Computed values

| Crystal | Space group | Method | Remark | Mixing enthalpy with respect to Pmmn NaCN and Pmmn KCN [meV/atom] |
|---|---|---|---|---|
| KNaC2N2 | C2/c | DFT-HSE06 | doubtful: it includes the strain energy of another functional's geometry | -5.071 |